{"formula": "MoN", "sg": "P6_3/mmc", "xc": "PBEsol", "lattice constant a [Å]": 2.833, "lattice constant c [Å]": 11.31}
{"formula": "Sc2Sb2Se3Te3", "case": "2D slab", "xc": "PBEsol", "lattice constant a [Å]": 3.989, "lattice constant b [Å]": 7.128, "mean distance to the nearest neighbour [Å]": 2.755, "height between the outermost atoms [Å]": 6.847, "mean distance from Se to its 3 nearest neighbours [Å]": 2.724}